amorphous multicomponent oxide with In, Ga and Zn cations in a mole ratio of 2:3:1, O atom (bonded to 3 In and 1 Ga; to 4 In without the defect; 2.84 Å from the defect) at interstitial H (charge -1; as H on metal; nearest metals Zn at 1.6 Å, Ga at 1.9 Å, Zn at 2.3 Å, Ga at 2.8 Å and Ga at 3.0 Å) by r²SCAN (remark: such values missed their lab check; a learned potential made the glass; usually not the lowest form at this charge) => ¹⁷O quadrupolar coupling constant C_Q 1.60 MHz, quadrupole asymmetry parameter η 0.62
sigma-9 (221)[11̄0] symmetric tilt grain boundary in bcc Mo containing Ru, energetically preferred site, 0.89 nm² of boundary area per solute atom by r²SCAN => distance between the ruthenium solute and its closest molybdenum neighbor 2.40 Å, q_Bader of the Ru solute -0.98 e, Voronoi atomic volume of segregated Ru 14.6 Å3
clean GaN(101̄0) slab, Cl atom (in ClH2Si; bonded to Si, and to Ga of the surface) of reacted SiH2Cl2 (split into ClH2Si (on Ga and N) and Cl (on Ga)), adsorption density 1.01 nm⁻² by HSE06 ΔSCF on r2SCAN+rVV10 geometries (remark: its lab check passed, but had no case like this; other products may be lower) => Cl 2p3/2 XPS binding energy referred to the vacuum level of the surface before adsorption and calibrated to a single measured peak 205.08 eV
bare tungsten(110), MoO2Cl2 adsorbed on a full inhibitor layer of butanal (bound by butanal → C4H7O* + ½ H2; 4.0 per nm²), less one molecule per cell,, 1.48 nm² surface unit cell by transition-state theory on r2SCAN+rVV10 (remark: not checked against measurements; with estimated vibrations) => Arrhenius activation energy for molecular desorption (400 °C) 4.13 eV, log10 of the pre-exponential factor for molecular desorption in s⁻¹ at 400 °C 18.0, log10 of the molecular desorption rate constant in s⁻¹ at 250 °C -21.8, log10 of the molecular desorption rate constant in s⁻¹ at 400 °C -12.9, log10 of the molecular desorption rate constant in s⁻¹ at 550 °C -7.3
orthorhombic Ni1 Si1 (Pnma, #62), carbon atoms inserted at random interstitial positions, 6.2 defects per 100 lattice sites, starting position selected by DFT screening by LDA on PBEsol geometries (remark: the interstitials may not be on their most stable site; a cell changed shape, which a film might not allow; not fully relaxed) => g(E_F), electronic density of states per atom at the Fermi level 0.33 states/(eV atom)
lone lithium adatom on suspended monolayer graphene with a subnanometre one-ring pore (six C atoms removed) whose 6 edge atoms are each capped by one hydrogen atom by RPBE on r2SCAN+rVV10 geometries (remark: not checked against measurements) => penetration barrier through the sheet from the landing site 1.04 eV
loss of one H atom from adsorbed CH₃C(C)CHC(C)CH₃ to the Ru(0001) surface, leaving CH₃C(C)CHC(C)CH₂* and H* by harmonic transition-state theory on r2SCAN+rVV10//rev-vdW-DF2 (remark: the same calculation in rev-vdW-DF2 missed its lab check on barriers) => log10 of the rate constant of the forward reaction in s⁻¹ at 200 °C 3.1, log10 of the rate constant of the forward reaction in s⁻¹ at 300 °C 4.8, log10 of the rate constant of the forward reaction in s⁻¹ at 400 °C 6.0, log10 of the reverse rate coefficient in s⁻¹ per surface site at 300 °C, for unit coverages of the reacting species 4.0
monoclinic ZrO2(010) between TiN(001) electrodes with 5.5 more O per nm², N atom (bonded to 5 Ti at 2.01 to 2.40 Å and 1 La at 3.01 Å; bonded to the added La; in the electrode's outer plane) at La on Zr's site (2.8 Å into the monoclinic ZrO2(010) from the electrode's outer plane) in a stack by PBEsol ΔSCF on r2SCAN geometries (remark: atoms' shifts narrowly missed their lab check; one small model of the interface; includes a wider rearrangement of the stack) => N 1s BE (vs. E_F, calibrated to one measured line) 396.56 eV, shift in the nitrogen 1s binding energy from its average in the interior of the electrode in the structure without the defect -0.84 eV, initial-state term of the N 1s XPS chemical shift, measured from the mean peak position within the electrode of the model without the defect -0.69 eV, core-hole relaxation part of the N 1s chemical shift with respect to the average line inside the electrode in the pristine structure -0.15 eV
amorphous Si3N4 with 4.3 NH2 and 4.3 NH per nm², MoO2Br2 adsorbed on a full inhibitor layer of acetic acid (bound by AcOH + NH2* → C2H3O2* + NH3; 4.3 per nm²), 1.16 nm² cell by transition-state theory on optB88-vdW//r2SCAN+rVV10 (remark: not checked against measurements; one patch of a glass that a learned potential made; the slab has a lower form; with estimated vibrations) => Arrhenius activation energy for molecular desorption (400 °C) 1.01 eV, log10 of the molecular desorption rate constant in s⁻¹ at 250 °C 7.9, log10 of the molecular desorption rate constant in s⁻¹ at 400 °C 10.1, log10 of the molecular desorption rate constant in s⁻¹ at 550 °C 11.5
gaseous ReO2⁻, triplet, anion of: rhenium dioxide by PBE0-D3(BJ)//ωB97X-D3(BJ) (remark: the singlet is spin-contaminated, so the true gap is probably about twice this) => S–T gap E_singlet − E_triplet (without ZPVE) 0.27 eV
Hf₀.₅Zr₀.₅O₂ (polar orthorhombic Pca2₁) doped with Ga on 18.8% of the cation sublattice and charge-balanced by vacancies on 4.69% of O sites, 0 GPa, Hf₁₃Zr₁₃Ga₆O₆₁ quasirandom supercell, single configuration by r2SCAN+rVV10 (remark: not checked against measurements) => theoretical E_gap (counting any defect levels) 4.18 eV
amorphous InGaZnO4, O atom (bonded to 2 In and 2 Ga; 3.79 Å from the defect) at interstitial H (charge -1; as a hydroxyl; nearest metals Ga at 2.4 Å, Zn at 2.7 Å, In at 2.7 Å, Ga at 2.9 Å and Ga at 3.0 Å) by r²SCAN (remark: not checked against measurements; a learned potential made the glass; metals trap two of the electrons, and in HSE06 such forms are almost never as stable as charge +1; includes a lasting rearrangement of the glass; without the cell's charged background, about 0.2 eV higher per unit of positive charge; with the core hole its sign may differ) => initial-state O 1s core-level shift (CLS) from the mean O binding energy in the defect-free film 0.44 eV, O 1s BE shift (initial state only, same atom, defective minus pristine) -0.06 eV
LaRh3Si2 (Imma), r2SCAN structure, axes c < a < b by GGA-PBEsol => G/A (ballistic) across (111) 0.195 ×10¹⁵ S/m²
sinoite (Si₂N₂O), Cu_Si, charge -2, spin 1/2, about C1 symmetry, nucleus: N with 2 Si at 1.64 Å and 1 Cu at 2.02 Å, 2.02 Å from the atom with the most spin by PBEsol on HSE06 geometries => isotropic ¹⁴N hfcc 5.13 MHz, ¹⁴N anisotropic hyperfine constant b (A∥ = a + 2b) 2.00 MHz, quadrupolar coupling constant C_Q for nitrogen-14 -1.26 MHz, spin-up minus spin-down electron count in the atom's Voronoi cell 0.036 electrons
electron-attachment-induced fragmentation of gaseous Ag(OH) into OH⁻ and a neutral silver atom by CCSD(T)//ωB97X-D3(BJ) (remark: not checked against measurements) => 0 K thermochemical limit for the reaction 0.61 eV
wurtzite AlN with 4.17% Ca and 4.17% Ge on the cation sublattice, 0 GPa, Al₄₄Ca₂Ge₂N₄₈ quasirandom supercell, single configuration by r²SCAN => longitudinal acoustic velocity along c (open circuit) 10.65 km/s